Simulation summary

When K2Co3V2O10H2 [C2/m] is calculated with r2SCAN+U, the net spin moment is 0.00 μ_B/atom.
We ran r2SCAN+U on columbite Nb2CoO6 and found that its net spin moment is 0.33 μ_B/atom.
We ran r2SCAN on CuCaO2 [Cmmm] and found that its net spin moment is 0.00 μ_B/atom.
We ran r2SCAN+U on FeAg2F5 [Immm] and found that its net spin moment is 0.00 μ_B/atom.
We ran r2SCAN on ZrCu3Cs2F12 [R-3m] and found that its net spin moment is 0.06 μ_B/atom.
When Fe2Si [P-3m1] is calculated with r2SCAN, the net spin moment is 0.00 μ_B/atom.
We ran r2SCAN+U on MoTaMgO6 [P42nm] and found that its net spin moment is 0.11 μ_B/atom.
We ran r2SCAN+U on V2Sc2O7 [P-1] and found that its net spin moment is 0.18 μ_B/atom.
When InBaO3 [Pm-3m] is calculated with r2SCAN, the net spin moment is 0.20 μ_B/atom.
We ran r2SCAN+U on VInF4 [C2/c] and found that its net spin moment is 0.00 μ_B/atom.
When VBaO3 [Pm-3m] is calculated with r2SCAN+U, the net spin moment is 0.20 μ_B/atom.
When Ga2Cu3CaSb2O12 [Pn-3] is calculated with r2SCAN, the net spin moment is 0.15 μ_B/atom.
When VMgLa2O6 [R-3] is calculated with r2SCAN+U, the net spin moment is 0.10 μ_B/atom.
When VCl3 [P-1] is calculated with r2SCAN+U+rVV10, the net spin moment is 0.00 μ_B/atom.
We ran r2SCAN+U+rVV10 on FeSn2(BO3)2 [C2/m] and found that its net spin moment is 0.00 μ_B/atom.
We ran r2SCAN+rVV10 on CeKSe4 [P4/nbm] and found that its net spin moment is 0.00 μ_B/atom.
When VMn2S6 [C2/m] is calculated with r2SCAN+rVV10, the net spin moment is 0.00 μ_B/atom.
When EuHCl [P4/nmm] is calculated with r2SCAN, the net spin moment is 2.33 μ_B/atom.
When CuFe2As2O10H2 [P-1] is calculated with r2SCAN+U, the net spin moment is 0.00 μ_B/atom.
When NiPSe3 [C2/m] is calculated with r2SCAN+rVV10, the net spin moment is 0.00 μ_B/atom.
We ran r2SCAN+rVV10 on delafossite CeKS2 and found that its net spin moment is 0.25 μ_B/atom.
We ran r2SCAN+U on Ba4MnSb3O12 [Im-3m] and found that its net spin moment is 0.00 μ_B/atom.
When Re2MnO8 [C2/m] is calculated with r2SCAN+U+rVV10, the net spin moment is 0.00 μ_B/atom.
When hexagonal perovskite VBaS3 is calculated with r2SCAN, the net spin moment is 0.20 μ_B/atom.